Task: estimate the r2SCAN on HSE06 geometries result for a Mg–S defect pair (Mg_Ga–S_O) in beta-Ga₂O₃ (C2/m) (charge 0, spin 1/2, on the O site with 3 Ga at a mean 1.91 Å and the Ga site with 6 O at a mean 2.00 Å, about C1 symmetry, nucleus: Ga with 5 O at 1.93 to 2.08 Å and 1 S at 2.33 Å, 2.33 Å from the atom with the most spin) (remark: this charge is never the stable one).
Answer: quadrupole coupling eQVzz/h of ⁶⁹Ga -6.14 MHz and net spin on the atom (in its Voronoi cell) -0.004 electrons

Task: estimate the PBEsol on HSE06 geometries result for a Ca–Ge defect pair (Ca_Ga–Ge_Ga) in GaN (charge +1, spin 1/2, about C1 symmetry, nucleus: Ga with 4 N at 1.93 to 1.95 Å, 3.37 Å from the atom with the most spin).
Answer: quadrupole coupling eQVzz/h of ⁶⁹Ga -2.52 MHz and net spin on the atom (in its Voronoi cell) -0.001 electrons